Computed values

beryllium diphosphide (C2/c), magnesium dopant on a beryllium site (site 2 of 2), 1 in 8 by r²SCAN → cell parameter a 10.20 Å, b 10.21 Å, c-axis lattice parameter 8.055 Å, average distance from the dopant site to its 4 nearest neighbors 2.399 Å, change in average atomic volume 4.898 %
TaMo4 (I4/mmm) by r²SCAN → cell parameter a 3.173 Å, c-axis lattice parameter 15.96 Å
Y8GaSe4S3 (R-3m) by r²SCAN → cell parameter a 8.022 Å, c-axis lattice parameter 19.99 Å
CsFeF4 (P4/nmm), barium dopant on a cesium site (site 2 of 2), 1 in 4 by r²SCAN (remark: not the ground state) → cell parameter a 7.817 Å, c-axis lattice parameter 6.196 Å, average distance from the dopant site to its 12 nearest neighbors 2.963 Å, change in average atomic volume -4.281 %
SrLaSi3 (Cmcm) by r²SCAN → cell parameter a 4.603 Å, b 25.60 Å, c-axis lattice parameter 4.046 Å, mass per unit volume 4.329 g/cm^3, average nearest-neighbor distance 2.713 Å, smallest interatomic separation 2.331 Å
Ta2NbAl9 (I4/mmm), iron dopant on an aluminum site (site 4 of 4), 1 in 36 by r²SCAN → cell parameter a 3.837 Å, c-axis lattice parameter 25.54 Å, average distance from the dopant site to its 12 nearest neighbors 2.804 Å, change in average atomic volume -0.071 %
Ta2Sn3S2Se8 (P3m1) by r2SCAN+D3(BJ) → cell parameter a 3.666 Å, c-axis lattice parameter 30.91 Å
m-lanthanum niobate, barium dopant on a lanthanum site, 1 in 4 by GGA-PBEsol → cell parameter a 7.955 Å, b 11.54 Å, c-axis lattice parameter 5.665 Å, average distance from the dopant site to its 8 nearest neighbors 2.657 Å
TiMnCoGe (F-43m) by HSE → cell parameter a 5.748 Å, mass per unit volume 8.197 g/cm^3, average nearest-neighbor distance 2.489 Å, average nearest-neighbor distance around Ge (CN = 8) 2.489 Å
Sc3Zn8Al (R3m), tin dopant on an aluminum site, 1 in 4 by r²SCAN → cell parameter a 5.191 Å, c-axis lattice parameter 25.23 Å, average distance from the dopant site to its 16 nearest neighbors 3.113 Å, change in average atomic volume 1.122 %
IGZO (Cmcm), tin dopant on an indium site, 1 in 4 by r²SCAN → cell parameter a 5.810 Å, b 8.972 Å, c-axis lattice parameter 6.444 Å, average distance from the dopant site to its 6 nearest neighbors 2.126 Å, change in average atomic volume 0.739 %
Pt3Ge2 (Cmcm), arsenic dopant on a germanium site (7-fold site), 1 in 12 by r²SCAN → cell parameter a 3.518 Å, b 12.24 Å, c-axis lattice parameter 7.553 Å, average distance from the dopant site to its 7 nearest neighbors 2.568 Å, change in average atomic volume 0.300 %
Cu6MnWSe8 (P-4m2) by r²SCAN → cell parameter a 7.901 Å, c-axis lattice parameter 5.589 Å
ilmenite cadmium metastannate, iron dopant on a tin site, 1 in 8 by r²SCAN → cell parameter a 5.441 Å, c-axis lattice parameter 15.00 Å, average distance from the dopant site to its 6 nearest neighbors 1.972 Å, change in average atomic volume -1.407 %
Rb2KCoH6 (Fm-3m) by r²SCAN → cell parameter a 8.360 Å
LaAg5 (P6/mmm), platinum dopant on a silver site (6-fold site), 1 in 30 by r²SCAN → cell parameter a 5.588 Å, c-axis lattice parameter 4.694 Å, average distance from the dopant site to its 6 nearest neighbors 2.826 Å, change in average atomic volume -0.395 %
Au13Ag3 (Amm2) by r²SCAN → cell parameter a 8.304 Å, b 8.259 Å, c-axis lattice parameter 8.165 Å
La6RhTe2 (P31m), Hf substituting for La (14-fold site), 1 in 18 by r²SCAN → cell parameter a 8.796 Å, c-axis lattice parameter 4.090 Å, average distance from the dopant site to its 2 nearest neighbors 2.609 Å, change in average atomic volume -1.353 %
Y2CdSe4 (I4_1/amd), sulfur dopant on a selenium site, 1 in 16 by GGA-PBEsol → cell parameter a 8.193 Å, c-axis lattice parameter 11.57 Å, average distance from the dopant site to its 4 nearest neighbors 2.688 Å, change in average atomic volume -0.798 %
MgRh2 (Fd-3m), Pb substituting for Mg, 12.5% Pb by r²SCAN → cell parameter a 7.269 Å, average distance from the dopant site to its 16 nearest neighbors 3.080 Å, change in average atomic volume 1.287 %
SrMnPdAs2 (I-4m2) by GGA-PBEsol → cell parameter a 4.165 Å, c-axis lattice parameter 11.25 Å, mass per unit volume 6.788 g/cm^3, average nearest-neighbor distance 2.647 Å, smallest interatomic separation 2.488 Å
MoP (P63/mmc), under +1% of biaxial strain in the (0001) plane by GGA-PBEsol → cell parameter a 3.225 Å, c-axis lattice parameter 6.362 Å
Sc2In3Ga3N8 (Cm) by r²SCAN → cell parameter a 12.32 Å, b 3.397 Å, c-axis lattice parameter 11.83 Å
Hg2Zn4S3Se3 (P1), magnesium dopant on a zinc site (site 2 of 4), 1 in 8 by r²SCAN → cell parameter a 4.018 Å, b 6.633 Å, c-axis lattice parameter 10.71 Å, average distance from the dopant site to its 4 nearest neighbors 2.509 Å, change in average atomic volume 1.280 %